DFT results

SnSb2TeSe3 (space group P1) / r²SCAN+rVV10 / mean atomic volume: 28.7 Å3/atom
TeS2 (space group C2) / rev-vdW-DF2 (remark: doubtful: it relaxed to a cell whose proportions differ from the given one's by over 8%) / mean atomic volume: 25.6 Å3/atom
HfTi2C (space group Cmmm) / PET-MAD-S 1.6 (machine-learned potential) / mean atomic volume: 15.3 Å3/atom
Ta5Ru (space group P4/mmm) / PBEsol / mean atomic volume: 16.8 Å3/atom
Nb8Pt (space group I4/mmm) / SevenNet-l3i5 (machine-learned potential) / mean atomic volume: 18.1 Å3/atom
Cu2SiSe2S (space group Cmc21) / HSE06 / mean atomic volume: 19.8 Å3/atom
In2Al2Ga2Te5Se (space group Cm) / PET-OMAD-S+D3(BJ) (machine-learned potential) / mean atomic volume: 28.6 Å3/atom
Pu2TaRh9 (space group P-3m1) / r2SCAN / mean atomic volume: 15.2 Å3/atom
VH4O2I2 (space group C2/m) / AM05 / mean atomic volume: 18.2 Å3/atom
Lu6Al2N (space group Fm-3m) / r²SCAN+SOC / mean atomic volume: 22.0 Å3/atom
BeIn2SiN4 (space group I-42m) / r2SCAN / mean atomic volume: 11.7 Å3/atom
Hf6Co4Si3Ge3 (space group Amm2) / HSE06 / mean atomic volume: 15.4 Å3/atom